First-principles data

Compound  Symmetry  Theory  V/N [Å³/atom]
orthorhombic SrCaAgTe3  Cmcm  r2SCAN+rVV10  30.9